DFT results

## GaAsP2Se6 (P21)
rev-vdW-DF2 results
formation energy from the elements: -0.07 eV/atom

## AuHgSn₈ (#21)
PET-MAD-S 1.6 (machine-learned potential) results
formation energy from the elements: 0.13 eV/atom

## ordered In₀.₅Ga₀.₅S (#186)
DFT (LDA) results
remark: doubtful: it includes the strain energy of another functional's geometry
formation energy from the elements: -0.67 eV/atom

## ordered InTe₀.₅Se₀.₂₅S₀.₂₅ (#156), P3m1 ordering, 12% unlike pairs
PBE+D3 results
remark: doubtful: it includes the strain energy of another functional's geometry
formation energy from the elements: -0.43 eV/atom

## AgH2OCl (Cmcm)
DFT-PBE results
remark: doubtful: it includes the strain energy of another functional's geometry
formation energy from the elements: -0.73 eV/atom

## Gd3SnGe4 (P-62c)
PBE+U results
formation energy from the elements: -0.65 eV/atom

## Hf₂Zr₃NbN₆ (#156)
PET-OMat-S (machine-learned potential) results
formation energy from the elements: -1.65 eV/atom

## HfZrCu₆B (#99)
SevenNet-0 (machine-learned potential) results
formation energy from the elements: -0.07 eV/atom

## AgAuSn₈ (#21)
DFT-PBEsol results
remark: doubtful: it includes the strain energy of another functional's geometry
formation energy from the elements: -0.07 eV/atom

## ZnPtP₂ (#160)
PET-OMat-S (machine-learned potential) results
formation energy from the elements: -0.16 eV/atom

## ordered In₀.₅Ga₀.₅S₀.₂₅Se₀.₇₅ (#156)
PBE+D4 results
remark: doubtful: it includes the strain energy of another functional's geometry
formation energy from the elements: -0.52 eV/atom

## YScAl₂O₆ (#121)
SevenNet-l3i5 (machine-learned potential) results
formation energy from the elements: -3.17 eV/atom

## Na₂ReSe₄ (#189)
MACE-MPA-0 (machine-learned potential) results
remark: doubtful: it relaxed to a cell whose proportions differ from the given one's by over 8%
formation energy from the elements: -0.44 eV/atom

## CaFeCoO₄ (#59)
PBE+U results
formation energy from the elements: -2.06 eV/atom

## TiSSe, nanosheet
DFT-PBEsol results
remark: doubtful: it includes the strain energy of another functional's geometry
formation energy from the elements: -1.22 eV/atom

## RuNi₃CuAl₅ (#99)
DFT-PBEsol results
formation energy from the elements: -0.60 eV/atom